supported Sn_5 cluster on NH2- and NH-covered β-Si3N4(10-10) (4.5 and 4.5 per nm², respectively), lowest form found, unreacted with the surface; rev-vdW-DF2 (remark: the same calculation in r2SCAN+rVV10 missed its lab check); ΔE of fission into supported clusters of size 3 and 2: 2.73 eV